Mg2Hg2Se3Te (P3m1), Sb substituting for Te, 1 in 4 by DFT-PBE (remark: doubtful: the moment doesn't fit the electron count, so bands are partly filled on this k-mesh) => net spin magnetic moment per cell 0.667 μ_B, maximum spin magnetic moment on a single atom 0.151 μ_B